Computed values

trigonal NiSe₂ in P3̄m1, ultrathin sheet, 1-layer slab by DFT-LDA -> energy of cleavage 0.65 J m⁻²